Computed values

[B2GP-PLYP-D3(BJ)//ωB97X-D3(BJ)] gas-phase dissociative electron attachment e⁻ + c-C3F6O → C3F5O⁻ (SMILES FC(F)(F)[C]1OC1(F)F) + F, parent molecule: hexafluoropropylene oxide (remark: not checked against measurements): thermochemical threshold energy at 0 K = 2.35 eV
[ωB97M-V//ωB97X-D3(BJ)] gas-phase dissociative ionization e⁻ + TiCl3(acac) → TiCl2(acac)⁺ + Cl + 2 e⁻, acac: acetylacetonato (remark: not checked against measurements): thermochemical threshold energy at 0 K = 9.92 eV
[PBE0-D3(BJ)//ωB97X-D3(BJ)] gas-phase OH⁺ formation via e⁻ + WCl5(OH) → WCl5 + OH⁺ + 2e⁻ (remark: not checked against measurements): thermochemical threshold energy at 0 K = 15.79 eV
[PBE0-D3(BJ)//ωB97X-D3(BJ)] gas-phase dissociative ionization e⁻ + InCl2(NEtMe) → InCl2 + NEtMe⁺ (rearranged) + 2 e⁻ (remark: not checked against measurements): thermochemical threshold energy at 0 K = 7.48 eV
[r2SCAN-D4//ωB97X-D3(BJ)] the gas-phase dissociative electron attachment e⁻ + SnF4(NCMe) → SnF3(NCMe)⁻ (as loosely held pieces) + F, NCMe: acetonitrile (remark: not checked against measurements): thermochemical threshold energy at 0 K = 0.61 eV
[PBE0-D3(BJ)//ωB97X-D3(BJ)] gas-phase dissociative electron attachment e⁻ + GaMe2(NC4H8) → GaMe2⁻ + NC4H8, ligand: pyrrolidino (remark: not checked against measurements): thermochemical threshold energy at 0 K = 2.32 eV
[r2SCAN-D4//ωB97X-D3(BJ)] dissociative ionization of gas-phase SiClI3 by electron impact to give SiI3⁺ + Cl + 2e⁻ (remark: not checked against measurements): thermochemical threshold energy at 0 K = 11.45 eV
[CCSD(T)//ωB97X-D3(BJ)] dissociative ionization of gas-phase PO(OH)2 by electron impact to give P(OH)2⁺ + O + 2e⁻ (remark: not checked against measurements): thermochemical threshold energy at 0 K = 12.50 eV